Simulation summary

We ran HSE06 on r2SCAN geometries on a Ga atom (bonded to 4 O; 3.81 Å from the defect) at interstitial H (charge -1; as H on metal; nearest metals Ga at 1.6 Å, Ga at 2.5 Å, Zn at 2.8 Å, Zn at 2.9 Å and Zn at 3.4 Å) in amorphous In-Ga-Zn oxide (In:Ga:Zn = 1:3:2) (remark: such values missed their lab check; a learned potential made the glass; usually not the lowest form at this charge; includes a lasting rearrangement of the glass) and found that its quadrupole coupling C_Q of ⁷¹Ga is -14.8 MHz. When a Ga atom (neighbours O at 1.88, 1.94, 2.02 and 2.05 Å; H at 1.59 Å; nearest metal Ga at 3.02 Å; 1.59 Å from the defect) at an O vacancy holding one H (charge -1; as H on metal; the missing O was bonded to 2 In and 2 Ga; nearest metals Ga at 1.8 Å, Ga at 2.3 Å, In at 2.5 Å, Zn at 3.4 Å and In at 3.5 Å) in melt-quenched amorphous InGaZnO4 (quench rate 270 K/ps) is calculated with r2SCAN meta-GGA (remark: such values missed their lab check; a learned potential made the glass; the structure isn't a minimum in HSE06; it may ionize in a larger cell; metals trap two of the electrons, and in HSE06 such forms are almost never as stable as charge +1; includes a lasting rearrangement of the glass), the quadrupole coupling C_Q of ⁷¹Ga is -23.7 MHz and the field-gradient asymmetry η is 0.23. When a Ga atom (bonded to 4 O; 3.74 Å from the defect) at interstitial H (charge -1; as a hydroxyl; nearest metals In at 2.6 Å, Ga at 2.6 Å, In at 2.6 Å, Ga at 2.9 Å and Ga at 3.3 Å) in amorphous In-Ga-Zn-O (In:Ga:Zn = 1:2:1) is calculated with r2SCAN meta-GGA (remark: such values missed their lab check; a learned potential made the glass; metals trap two of the electrons, and in HSE06 such forms are almost never as stable as charge +1; includes a lasting rearrangement of the glass), the quadrupole coupling C_Q of ⁷¹Ga is 18.6 MHz and the field-gradient asymmetry η is 0.48. When a Ga atom (bonded to 5 O; to 6 O without the defect; 3.96 Å from the defect) at an O vacancy holding one H (charge -1; as H on metal; the missing O was bonded to 2 In and 1 Ga; nearest metals Ga at 1.5 Å, In at 2.0 Å, In at 2.4 Å, Ga at 3.0 Å and Ga at 3.4 Å) in amorphous In-Ga oxide (In:Ga = 1:2) is calculated with r2SCAN meta-GGA (remark: such values missed their lab check; a learned potential made the glass; metals trap two of the electrons, and in HSE06 such forms are almost never as stable as charge +1), the quadrupole coupling C_Q of ⁷¹Ga is 25.0 MHz and the field-gradient asymmetry η is 0.41.